Computed values

ordered Ta$_{0.5}$Nb$_{0.5}$Co$_3$Al$_2$ (I4/mmm) by optB88-vdW => cell volume per atom 12.4 Å3/atom
CrB-type VB by PBEsol+DMFT => long-time d-shell moment in the paramagnet (maximum over sites) 0.055 Bohr magnetons, largest instantaneous d-electron local moment 1.764 Bohr magnetons, quasiparticle mass enhancement factor m*/m$_b$ 1.176
GaAg$_2$BSe$_4$ (I$\bar{4}$), lattice parameters set to Ag$_2$InBSe$_4$ values by WC => theoretical minimum direct band gap 0.563 eV
Zr$_3$ScO (Pm$\bar{3}$m) by HSE06 => theoretical bandgap 0.00 eV